First-principles data

formula  symmetry  case  functional  result
Ca3PbO  Pm-3m  lattice fixed to that of Ba3PbO  LAK  calculated VBM–CBM gap 0.00 eV
LiBPbO4  I-4  -  GGA-PBEsol  elastic stiffness coefficient c13 60.01 GPa; elastic stiffness coefficient c33 92.91 GPa; elastic stiffness coefficient c44 39.62 GPa; ν (Hill average) 0.310; polycrystalline longitudinal elastic wave velocity v_l 4.561 km s⁻¹; polycrystalline shear wave velocity 2.393 km s⁻¹